According to optB88-vdW, Si1 Ti1 W1 (I4mm) has a DOS near EF (about ±0.2 eV) of 0.499 states/eV per atom and a mean Fermi velocity ⟨vF⟩ of 3.445 10⁵ m/s.